With r2SCAN, we obtain for PrSc3(BO3)4 (C2/c) (at 300 K) a cutoff frequency for 50% of the phonon heat transport of 90 cm^-1 and a cutoff frequency for 90% of the phonon heat transport of 266 cm^-1.

Calculations on NaVS₂O₈ (No. 12) (calculated at 300 K) with r²SCAN+U yield a cutoff frequency for 50% of the phonon heat transport of 88 cm^-1 and a cutoff frequency for 90% of the phonon heat transport of 361 cm^-1.